First-principles data

- Y$_2$MnSe$_2$S$_2$ in Imma, #74: r2SCAN meta-GGA highest spin magnetic moment among all atomic sites 4.378 μ_B
- PuPt2 in Fd-3m, Ti substituting for Pu, 1 in 8: DFT (PBEsol) substitution energy E$_{sub}$ 1.4 eV
- ordered GeMgSe$_{1.5}$Te$_{0.5}$ in Cm, #8: HSE06 hybrid DFT D$_{calc}$ 4.992 g cm⁻³, mean NN distance 2.657 Å, lattice parameter a 13.52 Å, unit cell dimension b 3.993 Å, lattice constant c 6.955 Å, angle between the a and c axes of the conventional cell 98.25 deg
- BaRhB in P4/nmm: OFR2 electronic density of states near the Fermi level (within about 0.2 eV) 0.553 states/eV per atom
- La$_4$Ni$_3$O$_8$ in Fmmm, #69, P$_\text{O}$ center (site 1 of 3), 1 out of 16: r2SCAN meta-GGA lattice parameter a 5.671 Å, unit cell dimension b 5.671 Å, lattice constant c 26.52 Å, average of the 2 shortest interatomic distances from the doping site 2.078 Å, volumetric strain based on volume per atom 4.880 %
- ScFe$_4$As$_2$ in P4$_2$/mnm, #136, (100)-oriented surface, 10.4 Å slab: r2SCAN meta-GGA total magnetic moment per atom 1.4 μ_B/atom
- MgVO3 in Cmcm, N substituting for O (2-fold site), 1 in 24: DD-r2SCANH calculated widest gap in the density of states around E$_F$ 4.865 eV, calculated energy gap between occupied and unoccupied states 4.865 eV, net μ$_{spin}$ per cell 7 μ_B, highest spin magnetic moment among all atomic sites 0.804 μ_B
- Ba$_3$W$_2$O$_9$ in R$\bar{3}$c, #167, Mg$_\text{W}$ center, 1 out of 4: AM05 net μ$_{spin}$ per cell 4 μ_B, highest spin magnetic moment among all atomic sites 0.624 μ_B
- NpH$_3$ in P$\bar{3}$m1, #164, V$_\text{Np}^{×}$ center, supercell size: 48 atoms: r2SCAN meta-GGA electronic density of states near the Fermi level (within about 0.4 eV) 0.313 states/eV per atom, spin polarization P close to the Fermi level -6.85 %, net μ$_{spin}$ per cell 2.642 μ_B, highest spin magnetic moment among all atomic sites 3.640 μ_B
- MnSe in Amm2, #38, Sb$_\text{Se}$ center (5-fold site), 1 out of 12: PET-OMat-S (machine-learned potential) substitution energy E$_{sub}$ 1.3 eV
- Mg4CuIn in C2/c, (010) surface, 12.4 Å film: GAM electronic density of states near the Fermi level (within about 0.2 eV) 0.416 states/eV per atom
- Fe3GeTe2 in P63/mmc, sheet, 2 layers: TM electronic density of states near the Fermi level (within about 0.2 eV) 0.509 states/eV per atom, spin polarization P close to the Fermi level 25.72 %, highest spin magnetic moment among all atomic sites 2.558 μ_B
- Al5Ge in Cmmm, neutral Ge vacancy, 36-atom cell: r2SCAN+SOC electronic density of states near the Fermi level (within about 0.4 eV) 0.393 states/eV per atom
- ZB GaAs: HISS calculated widest gap in the density of states around E$_F$ 1.730 eV, calculated energy gap between occupied and unoccupied states 1.730 eV [lab value: band gap = 1.43 eV (zincblende)]
- rock-salt SrSe in Fm-3m: DFT (PBEsol) static dielectric constant 11 [lab value: static permittivity = 8.5]
- Ag2Cu in P4/nmm: r2SCAN meta-GGA volume 15 A^3/atom
- UCoO4 in Imma, Fe substituting for Co, 1 in 4: LDA+U net μ$_{spin}$ per cell 13 μ_B, highest spin magnetic moment among all atomic sites 3.200 μ_B
- IrO$_3$ in R$\bar{3}$c, #167, V$_\text{O}^{×}$ center, supercell size: 32 atoms: r2SCAN meta-GGA mean radial shift ⟨Δr⟩ of the defect's first neighbours (negative if inward) 0.092 Å, largest atomic shift in the host crystal 0.123 Å
- K2AgNiBr6 in R-3: PBEsol+DMFT calculated E$_{gap}$ 0.0 eV
- CsPH in P1, #1, K$_\text{Cs}$ center (10-fold site), 1 out of 12: HSE06 hybrid DFT calculated widest gap in the density of states around E$_F$ 2.698 eV, calculated energy gap between occupied and unoccupied states 2.698 eV
- BaScAuTe3 in P21/m: r2SCAN+SOC (remark: doubtful: it includes the strain energy of another functional's geometry) ΔE$_f$ -1.3 eV atom⁻¹
- ZrPdSi in P-62m, (10-10) surface, 11.4 Å film: DFT (PBEsol) surface energy per unit area 2.5 J/m²
- Sr$_3$P$_2$ in P$\bar{3}$m1, #164, (10$\bar{1}$0)-oriented surface, 17.6 Å slab: HSE06 hybrid DFT electron affinity 3.2 eV
- Sc$_3$SiSe$_2$ in C2/c, #15: PET-OMat-S (machine-learned potential) K$_0$ 79 GPa
- ordered AlAs$_{0.2}$Sb$_{0.8}$ in Imm2, #44, (100)-oriented surface, 8.6 Å slab: HSE12s+SOC ionisation energy 5.4 eV
- HfZrCGe in P$\bar{6}$m2, #187, Zr$_\text{Ge}^{×}$ center (next to 6 Hf), supercell size: 32 atoms: r2SCAN meta-GGA electronic density of states near the Fermi level (within about 0.4 eV) 0.405 states/eV per atom
- chalcopyrite-type ZnSnP$_2$, Hf$_\text{Zn}$ center, 1 out of 8: r2SCAN meta-GGA substitution energy E$_{sub}$ 1.0 eV
- SrBi$_2$O$_6$ in P$\bar{3}$1m, #162, Ru$_\text{Bi}$ center, 25% Ru doping: HSE06 hybrid DFT calculated widest gap in the density of states around E$_F$ 1.559 eV, calculated energy gap between occupied and unoccupied states 1.559 eV, net μ$_{spin}$ per cell 3 μ_B [lab value: undoped SrBi2O6 (P-31m): optical gap = 2.0 eV (diffuse reflectance)]
- In2Al2GaP4As in Imm2: r2SCAN+D4 (remark: doubtful: it includes the strain energy of another functional's geometry) mixing energy relative to In$_2$Al$_3$P$_4$As and In$_2$Ga$_3$P$_4$As in the Imm2 structure -2.924 meV per atom
- RuCo$_2$Al in Fm$\bar{3}$m, #225: DFT (PBEsol) electronic density of states near the Fermi level (within about 0.2 eV) 0.784 states/eV per atom, mean carrier speed at the Fermi energy 3.000 10⁵ m/s, spin polarization P close to the Fermi level -24.01 %, modulus of rigidity (Hill average) 86.00 GPa, Young's modulus (Voigt–Reuss–Hill average) 227.9 GPa, elastic tensor component C$_{11}$ 270.5 GPa
- YBiV$_2$O$_8$ in I$\bar{4}$m2, #119, (100)-oriented surface, 7.2 Å slab: LDA+U (remark: doubtful: it includes the strain energy of another functional's geometry) surface energy per unit area 0.6 J/m²
- Zr$_2$Pt$_2$Ga in C2/c, #15, (100)-oriented surface, 13.3 Å slab: r2SCAN meta-GGA work function 3.9 eV